r2SCAN meta-GGA gives antiperovskite HNa3Se an atomic volume of 18 Å^3/atom.